Simulation summary

We ran DFT-PBE on tetragonal Ga2 P1 Sb1 (#115) (ε_biax = -1.2% in the (001) plane) and found that its volume is 25 Å³/atom.